DFT results

Within GGA-PBEsol, NbAl (P-6m2) (remark: without LO-TO splitting) is found to have a highest zone-center phonon frequency of 341 cm⁻¹.